First-principles data

Si2BP (I-42d), hole carriers; HSE06 + spin-orbit coupling; max. power factor/τ (T = 300 K): 14 ×10¹⁰ W/(m K² s); max. power factor/τ (T = 600 K): 45 ×10¹⁰ W/(m K² s); max. power factor/τ (T = 900 K): 83 ×10¹⁰ W/(m K² s)
ordered Ga0.5Al0.5N (P3m1), conduction-band electrons; HSE06 + spin-orbit coupling; max. power factor/τ (T = 300 K): 2.1 ×10¹⁰ W/(m K² s); max. power factor/τ (T = 600 K): 5.7 ×10¹⁰ W/(m K² s); max. power factor/τ (T = 900 K): 10 ×10¹⁰ W/(m K² s)